First-principles data

Calculations on K4AgCuSiF12 [P2/m] with r²SCAN+U+rVV10 (remark: not an altermagnet) yield a current spin polarization P (maximized over direction) of 0.00 %, a largest altermagnetic band splitting of 0.00 eV and an avg. altermagnetic splitting ΔE_avg of 0.000 eV.
With r²SCAN+U, we obtain for RuVO4 [I41md] (remark: not an altermagnet) a current spin polarization P (maximized over direction) of 0.00 %, a largest altermagnetic band splitting of 0.00 eV and an avg. altermagnetic splitting ΔE_avg of 0.000 eV.
With DFT-r2SCAN, we obtain for Fe2AlB2 [P4/mbm] (remark: not an altermagnet) a current spin polarization P (maximized over direction) of 0.00 %, a largest altermagnetic band splitting of 0.00 eV and an avg. altermagnetic splitting ΔE_avg of 0.000 eV.
Calculations on SrV2O5 [Cccm] with r²SCAN+U (remark: not an altermagnet) yield a current spin polarization P (maximized over direction) of 0.00 %, a largest altermagnetic band splitting of 0.00 eV and an avg. altermagnetic splitting ΔE_avg of 0.000 eV.
With r²SCAN+U, we obtain for CuCr2O4 [I41/amd] a current spin polarization P (maximized over direction) of 0.00 %, a largest altermagnetic band splitting of 0.00 eV, an avg. altermagnetic splitting ΔE_avg of 0.000 eV and an energy gain of the most stable altermagnetic configuration over the lowest non-altermagnetic one of -4.4 meV per magnetic atom.
Calculations on pseudobrookite Fe2TiO5 with r²SCAN+U (remark: not an altermagnet) yield a current spin polarization P (maximized over direction) of 0.00 %, a largest altermagnetic band splitting of 0.00 eV and an avg. altermagnetic splitting ΔE_avg of 0.000 eV.
Calculations on Mn2TiO6 [P42/mnm] with DFT-r2SCAN (remark: not an altermagnet) yield a current spin polarization P (maximized over direction) of 0.00 %, a largest altermagnetic band splitting of 0.00 eV and an avg. altermagnetic splitting ΔE_avg of 0.000 eV.
Calculations on VTcO4 [I41md] with r²SCAN+U (remark: not an altermagnet) yield a current spin polarization P (maximized over direction) of 0.00 %, a largest altermagnetic band splitting of 0.00 eV and an avg. altermagnetic splitting ΔE_avg of 0.000 eV.
Calculations on scheelite HoCrO4 with r²SCAN+U yield a current spin polarization P (maximized over direction) of 0.00 %, a largest altermagnetic band splitting of 0.00 eV and an avg. altermagnetic splitting ΔE_avg of 0.000 eV.
Calculations on CeMnInCl6 [P42nm] with r²SCAN+U (remark: not an altermagnet) yield a current spin polarization P (maximized over direction) of 0.00 %, a largest altermagnetic band splitting of 0.00 eV and an avg. altermagnetic splitting ΔE_avg of 0.000 eV.
Calculations on CuO [P42/m] with r²SCAN+U (remark: not an altermagnet) yield a current spin polarization P (maximized over direction) of 0.00 %, a largest altermagnetic band splitting of 0.00 eV and an avg. altermagnetic splitting ΔE_avg of 0.000 eV.
Calculations on Sr3Fe3N5 [P-1] with DFT-r2SCAN (remark: not an altermagnet) yield a current spin polarization P (maximized over direction) of 0.00 %, a largest altermagnetic band splitting of 0.00 eV and an avg. altermagnetic splitting ΔE_avg of 0.000 eV.
Calculations on ErFe4Si2 [Pnnm] with DFT-r2SCAN (remark: not an altermagnet) yield a current spin polarization P (maximized over direction) of 0.00 %, a largest altermagnetic band splitting of 0.00 eV and an avg. altermagnetic splitting ΔE_avg of 0.000 eV.
Calculations on TiV2O4 [P63mc] with r²SCAN+U (remark: not an altermagnet) yield a current spin polarization P (maximized over direction) of 0.00 %, a largest altermagnetic band splitting of 0.00 eV and an avg. altermagnetic splitting ΔE_avg of 0.000 eV.
With r²SCAN+rVV10, we obtain for Mn4CN [I-4m2] (remark: not an altermagnet) a current spin polarization P (maximized over direction) of 0.00 %.
With r²SCAN+U, we obtain for FeF3 [P42/mnm] (remark: not an altermagnet) a current spin polarization P (maximized over direction) of 0.00 %, a largest altermagnetic band splitting of 0.00 eV and an avg. altermagnetic splitting ΔE_avg of 0.000 eV.